Simulation summary

trirutile ZnTa2O6 was studied in SevenNet-0 (machine-learned potential), where its formation energy equals -2.56 eV/atom. α-La2W2O9 was studied in r2SCAN meta-GGA, where its formation energy equals -3.03 eV/atom. When it is measured, the formation enthalpy is -3707 kJ/mol. Ca2Al3Ga5 (C222) was studied in GGA-PBEsol, where its formation energy equals -0.37 eV/atom. Within r2SCAN meta-GGA, TaNb2Si5Ge (P1) is found to have a formation energy of -0.46 eV/atom. PdAuAgIn (I-4m2) was studied in r²SCAN+SOC (remark: doubtful: it includes the strain energy of another functional's geometry), where its formation energy equals -0.29 eV/atom. Within N12, Ag2Sn3Se8 (C2/m) (remark: doubtful: it includes the strain energy of another functional's geometry) is found to have a formation energy of -0.15 eV/atom. In4GaAs3Sb2 (Cm) was studied in r²SCAN+SOC (remark: doubtful: it includes the strain energy of another functional's geometry), where its formation energy equals -0.31 eV/atom. MnFe2Pd3Ni3 (R32) was studied in r²SCAN+rVV10 (remark: doubtful: it includes the strain energy of another functional's geometry), where its formation energy equals -0.06 eV/atom.